Simulation summary

* a-InZnO (In:Zn = 1:2), mean spectrum of 8 random O atoms, defect-free, quenched sample 6, 1 eV broadening, energy scale calibrated to ZnO's measured peak: LAK with a full core hole on r²SCAN geometries (remark: not checked against measurements; a learned potential made the glass) oxygen K-edge photoabsorption cross section at peak 1 of 2 0.89 Mb, σ_peak (O K-edge, 2nd of 2 peaks) 0.77 Mb
* Sb substituting for Si at the coincidence NiSi2–TiN interface (Si-terminated NiSi2(111), Ti-terminated TiN(111)), one solute atom per 0.88 nm², matched at 7:12 surface cells, rotated by 10.9°, TiN strained by -2.8% and -2.8%: DFT-PBEsol (remark: the same calculation in r2SCAN missed its lab check; an idealized interface, with no sites tried inside the TiN; the conductor would break within itself first) Rice-Wang change in work of separation per solute atom, solute on the TiN fracture surface (negative if embrittling) -1.95 eV
* otherwise unpassivated InN(10-10) surface, reaction In(CH3)3(g) + NH2* → NH(In(CH3)2)* + CH4(g) (exchange with a surface group; the two bonds swap partners) at a surface In atom, a neighbouring N bears H, 1.61 nm² cell: transition-state theory on r²SCAN+rVV10 (remark: not checked against measurements; other bonds change too; the surface rearranged as it relaxed) log10 of the reaction rate per free site in s⁻¹ from the gas at 1 Torr and 550 °C 4.1, log10 of the reaction rate per free site in s⁻¹ from the gas at 1 Torr and 700 °C 3.5
* a-GaZnO (Ga:Zn = 5:1), Ga atom (bonded to 4 O; 3.24 Å from the defect) at interstitial H (charge -1; as H on metal; nearest metals Ga at 1.5 Å, Ga at 2.7 Å, Ga at 2.8 Å, Ga at 3.2 Å and Zn at 3.4 Å): DFT-r2SCAN (remark: such values missed their lab check; a learned potential made the glass; usually not the lowest form at this charge) ⁷¹Ga quadrupole coupling constant (C_Q) -15.3 MHz, ηQ 0.16
* baddeleyite-type hafnium dioxide, (Cu_{i} + Sn_{Hf}) complex, charge +2, spin 1/2, about C1 symmetry, nucleus: O with 1 Cu at 1.91 Å and 3 Hf at 2.15 to 2.21 Å, 1.91 Å from the atom with the most spin: DFT-HSE06 smallest-magnitude principal value of the ¹⁷O hyperfine tensor -23.1 MHz, ¹⁷O HFC principal value Aii (second largest in magnitude) -23.3 MHz, largest-magnitude principal value of the ¹⁷O hyperfine tensor -72.2 MHz, core contribution to the ¹⁷O Fermi contact term 12.9 MHz
* dissociation of adsorbed HCOOH into adsorbed HCOO and H on Ru(10-15) with 1.8 preadsorbed Cp ligands per nm², 1.69 nm² cell: rev-vdW-DF2 (remark: this method missed its lab check on clean surfaces' barriers; the clean surface's cell may differ in width) transition-state destabilisation relative to the clean surface, both energies referenced to the gas (positive = less stable) -0.02 eV
* amorphous InGaZnO4 with 6.9 OH per nm², C atom (bonded to 2 H, N and C; C-N 1.50 Å, C-C 1.52 Å; one of 2 alike) of intact adsorbed SiH2(NEt2)2, coverage 0.43 per nm²: PBEsol ΔSCF on r²SCAN+rVV10 geometries (remark: its lab check passed, but had no case like this; one small patch, and a learned potential made the glass; the surface is metastable, as it has a lower form; at best metastable, as a reacted form is lower; a bond of the surface opens) C 1s binding energy (referenced to the vacuum level of the adsorbate-free surface, calibrated to one measured line) 290.30 eV
* α-quartz germanium oxide in P3121, v_{Ge} defect, net spin 1 μB at charge -3 and 0 μB at charge -4: HISS (remark: one charge is never the lowest (negative U); an unsure charge correction; this method missed its lab check) ε(3-/4-) − Ev 5.08 eV, Ec − ε(3-/4-) 1.83 eV
* Zn2SnO4 (P4122) with Mo on 12.5% of the Zn sites (3.1×10²¹ cm⁻³), periodic array of neutral dopants, site beside 6 O, at the undoped r2SCAN lattice, no spin-orbit coupling: LAK on r²SCAN geometries (remark: the same calculation in HSE06 missed its lab check) electron effective mass from the plasma frequency 0.648 m_0, bare free-carrier plasmon energy 2.56 eV
* H–Si(100)(2×1) with one Si–H bond per dimer atom, N atom (in C2H6N; bonded to 2 C, and to Si of the surface) of the adsorbed product of the step Si-H* + HfCp(NMe2)3 → Si-NMe2* + HfH(C5H5)(NMe2)2, coverage 0.85 per nm²: HSE06 ΔSCF on r²SCAN+rVV10 geometries (remark: not checked against measurements; the product may have lower forms) N 1s core-level shift (CLS) vs. N bonded to 2 C and Hf in gas-phase CpHf(NMe2)3, averaged over 3 such atoms -0.05 eV
* CHC(C)CHCHC surface species on a Ni2Al3(10-11) slab with aluminum termination: RPBE//rev-vdW-DF2 (remark: the same calculation in rev-vdW-DF2 missed its lab check) ΔE_form (ref. CH4(g) and H2(g)) 8.72 eV
* Si0.5Ge0.5(100), with OH on each dimer's Si and H on its Ge, on alternate sides of the row, band of the Si-O stretch of OH bonded to Si (mixed with the bend of OH bonded to Si; motion of the slab's own bonds; the lower in wavenumber of 2 such; 3 modes per cell) at the reacting site before the step O-H* + HfCl4 → O-HfCl3* + HCl, 1.2 nm² cell: r²SCAN+rVV10 (remark: one random arrangement of the alloy) mean harmonic wavenumber weighted by IR intensity 807 cm-1, harmonic frequency with H replaced by D 750 cm-1
* amorphous mixed oxide of indium, gallium and zinc in the atomic proportions 1:1:2, O atom (neighbours Zn at 1.87 Å (which has 3 O), Zn at 1.96 Å (4 O), Zn at 1.97 Å (5 O), In at 2.26 Å (5 O); 2.96 Å from the defect) at an O vacancy (charge +2; the missing O was bonded to 1 Ga and 2 Zn; nearest metals Zn at 2.4 Å, Zn at 2.5 Å, Ga at 3.0 Å, Zn at 3.1 Å and Ga at 3.3 Å), 1 eV broadening, energy scale calibrated to ZnO's measured peak: r²SCAN with a full core hole (remark: such values missed their lab check; a learned potential made the glass) oxygen K-edge XAS onset (0.25 Mb cross-section threshold) 531.76 eV, spectral centroid Ec of the oxygen K-edge absorption in the range 528 to 548 eV 538.87 eV, energy of the 1st of 3 peaks in the oxygen K-edge X-ray absorption spectrum 535.0 eV, O K-edge photoabsorption peak location (no. 2 of 3) 539.9 eV, O K-edge absorption peak energy (3rd of 3 peaks) 544.2 eV
* N vacancy with added OH near the interface of Al2O3 on GaN(0001), 1.5 Å into the GaN from interface 1, the Ga face, (0001), of GaN against Al2O3: HISS (remark: one site in one model; the defect moves or rebonds away from this site; includes a wider rearrangement of the stack; the passivant doesn't stay bonded at the defect; not checked against measurements) free-radical OH binding energy (positive for binding), total charge +2 unchanged 4.30 eV, binding energy (positive if bound) relative to a free OH radical, Fermi level at mid-gap of GaN 3.50 eV
* gallium(III) arsenide in F-43m, tellurium on the arsenic sublattice at the As core of a vacancy-type Frank partial, Burgers vector 1/3⟨111⟩, line along ⟨110⟩, fault plane (111), lowest core structure found, one defect per 16.0 Å of line: HSE06 on r²SCAN geometries (remark: not checked against measurements) lowest-formation-energy charge state in the dislocation core, EF at midgap 1 e, most stable charge state in the bulk with the Fermi level at mid-gap 1 e
* GaAlAs2 (P-4m2) with Mg on 12.5% of the Al sites (1.4×10²¹ cm⁻³), ordered alloy, periodic array of neutral dopants, at the undoped r2SCAN lattice, no spin-orbit coupling: TASK on r²SCAN geometries (remark: not checked against measurements) energy of the VBM above the Fermi level for the undoped host at the same hole concentration, assuming rigid bands 0.296 eV, rigid-band DOS at EF of the host at the same p-type carrier concentration 7.4e+21 per eV per cm³
* aqueous-phase Si–N bond breaking by HF in silicon nitride modeled by the Si(NH2)2(OH)-NHSiH3 cluster, 2 further explicit waters, etchant at 1 mol/L, associative path: LC-ωPBE-D3(BJ)/SMD//B3LYP-D4 (remark: this method missed its lab check) free energy of the adduct INT4 relative to the isolated reactants at 25 °C -63.1 kJ/mol, free energy of intermediate 5 (adduct) at 25 °C with respect to the separated reactants -17.6 kJ/mol, Gibbs free energy of TS6 relative to separated reactants (H transfer, 25 °C) -17.2 kJ/mol, free energy of the sixth intermediate, an adduct, with respect to the isolated reactants at 25 °C -24.9 kJ/mol, TS7 Gibbs energy relative to the reactant asymptote, Si-N bond rupture, 25 °C -13.5 kJ/mol, ΔG of the product complex vs. separated reactants (25 °C) -71.2 kJ/mol
* adsorbed Si(CH3)(CHCH2) splitting into adsorbed SiCH3 and CH2CH on the η2-CuAl(001) slab (Al/Cu-terminated, axes b < c < a): rev-vdW-DF2 (remark: this method missed its lab check) energy barrier for the surface reaction from the adsorbed initial state 1.13 eV
* alpha-aluminium oxide, As_{Al} defect, net spin 0 μB at charge 0 and 1 μB at charge -1: DFT-HSE06 (remark: such energies were too low in their lab check) E_opt (vertical), electron photoionization to the conduction band from charge -1 4.13 eV, vertical luminescence energy for valence-band hole capture, initial defect charge -1 3.99 eV
* BBrI2 + HI → BI3 + HBr (gas-phase protonolysis): transition-state theory with Eckart tunneling on ωB97M-V//ωB97X-D3(BJ) (remark: this method missed its lab check on rates) log10 of the fraction of collisions leading to reaction at 100 °C (high-pressure limit) -17.3, log10 of the fraction of collisions leading to reaction at 200 °C (high-pressure limit) -14.6, log10 of the fraction of collisions leading to reaction at 300 °C (high-pressure limit) -12.7, log10 of the fraction of collisions leading to reaction at 400 °C (high-pressure limit) -11.4
* amorphous mixed oxide of indium, gallium and zinc in the atomic proportions 3:1:2, O atom (bonded to 1 Ga and 3 Zn; 3.87 Å from the defect) at an O vacancy (charge +2; the missing O was bonded to 3 In; nearest metals In at 2.5 Å, In at 2.6 Å, In at 3.0 Å, Zn at 3.2 Å and Zn at 3.4 Å): LAK on r²SCAN geometries (remark: such values missed their lab check; a learned potential made the glass; the sign means little, as η is near 1) ¹⁷O C_Q -2.91 MHz
* a-InGaO (In:Ga = 3:1), In atom (bonded to 6 O at 2.11 to 2.41 Å), defect-free, quenched sample 8: r²SCAN with semicore states (remark: such values missed their lab check, which had only other elements; a learned potential made the glass) ¹¹⁵In quadrupolar coupling constant C_Q -153 MHz
* Ge•(Si₂Ge) dangling bond near the relaxed Si0.25Ge0.75(001)/SiO2 boundary, 0.9 Å into the Si0.25Ge0.75 from interface 1, total charge 0, reaction: Ge-H → H in one of that atom's back bonds: r²SCAN + transition-state theory with a kT/h prefactor (remark: one path at one site in one model; the products have a lower arrangement; the same calculation in HSE06 missed its lab check) log10(k_reverse [s⁻¹]) at 125 °C, incl. ZPE 10.6, log10(k_reverse [s⁻¹]) at 400 °C, incl. ZPE 11.8
* aqueous cleavage of the Si-Si bond of Si(OH)3-SiH2CH3 (a cluster model of carbon-doped silicon) by HF2⁻, 3 further explicit waters, etchant at 1 mol/L, associative path: ωB97M-V/C-PCM//B3LYP-D4 (remark: this method missed its lab check) Gibbs free energy of the reactant complex relative to the separated reactants at 25 °C 8.5 kJ/mol, ΔG_TS1 referenced to the separate reactants (Si–F bond making and H transfer, T = 25 °C) 59.8 kJ/mol, Gibbs free energy of the intermediate (adduct) relative to the separated reactants at 25 °C 29.5 kJ/mol, ΔG(TS2) vs. separated reactants (Si-Si breaks, H transfer, 25 °C) 83.9 kJ/mol, ΔG of the product complex vs. separated reactants (25 °C) -107.8 kJ/mol
* reconstructed bare β-Si3N4(0001), one impact of a neutral 75 eV Ar atom, incident along the normal, aimed at a point 0.1 Å from the highest Si atom, on a line that passes 0.10 Å from Si 0.6 Å below the top and 1.66 Å from N at the top, slab at 0 K, depths below the host's highest atom, negative above it: r²SCAN molecular dynamics (remark: one trajectory, not a mean) distance from the projectile to the nearest atom at 34.6 fs 2.38 Å, distance from the projectile to the nearest atom at 61 fs 2.99 Å, distance from the projectile to the nearest atom at 84.7 fs 2.76 Å, distance from the projectile to the nearest atom at 108.2 fs 3.19 Å, distance from the projectile to the nearest atom at 130.5 fs 3.61 Å
* a Si vacancy near the interface of Si4O5N2 on Si(001), 3.4 Å into the Si from interface 1: HISS (remark: one site in one model; one charge is only metastable; a nearby site is lower; a lower state of another sort isn't counted; the same calculation in HSE06 missed its lab check) E(+2/+1) − EV, with EV of Si -0.06 eV, E(-1/-2) − EV, with EV of Si 1.50 eV
* the gas-phase protolysis Pt(CH3O)(CH3)(cod) + CH3OH → Pt(CH3O)2(cod) + CH4, cod: 1,5-cyclooctadiene: ωB97X-D3(BJ) r(Pt–C) of the reacting bond in the first reactant 2.04 Å, Pt–C Mayer bond order in the first reactant (reacting bond) 0.94, atomic charge of Pt in the first reactant from Hirshfeld population analysis 0.44 e, bond distance d(H–O) (reactant 2, reacting bond) 0.96 Å, MBO(H–O) for the reacting bond in the second reactant 0.98
* reaction 1/2 [CoCl2]2(g) + SiH4(g) → Co(s) + SiCl2(g) + 2 H2(g): optB88-vdW//rev-vdW-DF2 (remark: this method missed its lab check, putting depositions too far uphill) electronic reaction energy ΔEr -0.79 eV, ΔG_rxn (200 °C, each gas at 1 bar) -1.65 eV, ΔG_rxn (300 °C, each gas at 1 bar) -1.81 eV, ΔG_rxn (400 °C, each gas at 1 bar) -1.98 eV
* amorphous GeSe2, one H2O molecule: r²SCAN+rVV10 (remark: not checked against measurements; a learned potential made the glass; in some cells a lower path may be missing, or the top is approximate, as no saddle converged, or one of the path's saddles is unconfirmed, so the barrier may be too low) median Ea for permeation (highest transition state on the easiest route through the glass vs. the free gas, n = 5 cells) 0.04 eV, ZPVE-corrected permeation energy barrier (top of the easiest percolation path through the glass, free gas taken as zero, median over 5 cells) 0.09 eV, 5-cell median of the bottleneck energy on the easiest diffusion path through the glass, relative to the most stable site 0.60 eV, zero-point-corrected migration barrier (maximum along the most favorable pathway through the glass, referenced to the deepest site, median of 5 simulation cells) 0.57 eV
* transition state of the gas-phase ligand exchange Ti(N(CH3)2)4 + SiH2Cl2 → TiH(N(CH3)2)3 + SiHCl2N(CH3)2, singlet path, step 2 of 2: ωB97X-D3(BJ) absolute value of the imaginary frequency 37 cm-1, total Hirshfeld charge of the reactant 1 fragment 0.07 e
* c-boron nitride, Fe_{B} defect, net spin 5 μB at charge 0 and 4 μB at charge -1: DFT-HSE06 ε(0/1-) − Ev 3.22 eV, Ec − ε(0/1-) 2.57 eV
* A-type lanthanum(III) oxide, Bi_{La} defect, net spin 0 μB at charge +2 and 1 μB at charge +1: DFT-r2SCAN (remark: one charge is never the lowest (negative U); one vibration describes it poorly; from an extrapolated curve; such barriers missed their lab check, and real ones can be far lower) Eb (Marcus), electron capture, q = +2 0.56 eV